Relaxed structures from a DFT study of these cases, among others:
- the reaction SrBr* + F* + HBr(g) → SrBr2* + HF(g) at a top Sr atom (originally bonded to 7 F) on SrF2(111)
- the reaction SrBr2* → Sr vacancy + SrBr2(g) at a top Sr atom (originally bonded to 7 F) on SrF2(111)
- the reaction Sr* + 2 F* → Sr vacancy + SrF2(g) at a top Sr atom (originally bonded to 7 F) on SrF2(111)
- the reaction Sr* + 2 F* + 2 HBr(g) → Sr vacancy + SrBr2(g) + 2 HF(g) at a top Sr atom (originally bonded to 7 F) on SrF2(111)
- the etch reaction SrF2(s) + 2 HBr(g) → SrBr2(g) + 2 HF(g) of bulk SrF2 (Fm-3m)
- the reaction SrBr* + F* + SiBr4(g) → SrBr2* + SiFBr3(g) at a top Sr atom (originally bonded to 7 F) on SrF2(111)
- the reaction Sr* + 2 F* + 2 SiBr4(g) → Sr vacancy + SrBr2(g) + 2 SiFBr3(g) at a top Sr atom (originally bonded to 7 F) on SrF2(111)
- a top Sr atom (originally bonded to 7 F) carrying 1 Br (the surface has 1 F fewer) on SrF2(111)

They can include metastable forms and reference structures, such as a clean host or a free molecule. Learned potentials proposed many of the starting structures, and made any amorphous part.

A slab (2 Br, 52 F and 27 Sr atoms), relaxed in r2SCAN+rVV10 with the first 18 atoms held:
81
Lattice="12.2258 0 0 6.1129 10.5879 0 0 0 27.5" pbc="T T F"
F 2.039 3.528 6.001
F 6.114 3.528 6.001
F 10.19 3.528 6
F 4.077 7.057 6.001
F 8.152 7.057 6.001
F 12.227 7.057 6.001
F 6.114 10.587 6.001
F 10.19 10.587 6
F 14.265 10.586 6.001
Sr 4.076 2.352 6.808
Sr 8.152 2.352 6.808
Sr 12.227 2.352 6.808
Sr 6.114 5.881 6.809
Sr 10.189 5.881 6.808
Sr 14.265 5.881 6.808
Sr 8.152 9.41 6.808
Sr 12.227 9.41 6.808
Sr 16.302 9.41 6.809
F 4.075 4.704 7.638
F 6.119 8.234 7.646
F 14.262 8.233 7.646
F 2.038 1.175 7.658
F 6.116 1.174 7.659
F 10.189 1.179 7.664
F 8.154 4.702 7.653
F 12.227 4.702 7.652
F 10.189 8.238 7.652
F 4.077 2.345 9.284
F 8.154 2.347 9.291
F 12.227 2.349 9.292
F 6.119 5.881 9.276
F 10.19 5.88 9.28
F 14.261 5.882 9.272
F 8.155 9.415 9.293
F 12.226 9.412 9.292
F 16.303 9.416 9.283
Sr 2.035 1.18 10.144
Sr 6.124 1.178 10.145
Sr 4.076 4.71 10.099
Sr 8.151 4.697 10.127
Sr 12.228 4.698 10.125
Sr 6.117 8.231 10.118
Sr 10.189 8.235 10.137
Sr 14.262 8.231 10.116
Sr 10.192 1.181 10.154
F 4.077 7.058 10.945
F 4.076 0.022 11.005
F 2.053 3.537 10.957
F 6.102 3.537 10.958
F 10.191 3.542 10.983
F 8.156 7.035 10.975
F 12.226 7.035 10.973
F 14.283 10.579 10.988
F 18.323 10.578 10.986
F 1.959 1.214 12.629
F 6.193 1.211 12.63
F 8.137 4.635 12.625
F 12.246 4.638 12.624
F 4.075 4.733 12.565
F 6.123 8.211 12.579
F 10.191 8.238 12.588
F 14.258 8.211 12.579
F 10.195 1.247 12.681
Sr 2.115 3.579 13.445
Sr 6.038 3.581 13.445
Sr 12.229 7.05 13.448
Sr 4.077 7.056 13.43
Sr 4.077 0.009 13.474
Sr 10.192 3.618 13.477
Sr 8.152 7.047 13.45
Sr 6.112 10.495 13.469
Sr 14.268 10.496 13.47
F 4.077 2.361 14.175
F 6.095 5.905 14.209
F 10.19 5.924 14.197
F 14.284 5.907 14.212
F 8.165 9.382 14.204
F 12.215 9.383 14.208
F 16.304 9.36 14.197
Br 8.085 2.356 15.358
Br 12.294 2.356 15.362

A molecule (2 Br and 1 Sr atoms), relaxed in r2SCAN+rVV10:
3
pbc="F F F"
Sr -0.287 0.411 -0.088
Br 0.727 -0.349 -2.537
Br -0.441 -0.061 2.624
